Y₄CoPd (No. 15)
functional: DFT (r2SCAN)
formation energy: -0.30 eV per atom

Ca₃Zr₂NbN₆ (No. 12)
functional: DFT (r2SCAN)
absorption of a small sphere in water (400 to 700 nm): 5.4 μm²/μm³
absorption of a small sphere in water (700 to 1350 nm): 17 μm²/μm³